First-principles data

Ir/BaZrO$_{3}$ (BO$_{2}$ termination, ε = −2%, Ti-modified oxide surface)
functional: PBE
dead-layer EOT: 0.472 Å of SiO₂
ideal work of separation: 2.75 J/m²